Calculated properties

DFT-LDA run on AuF2 (Cmce), 2D sheet, 1 layer finished: work function Φ = 6.36 eV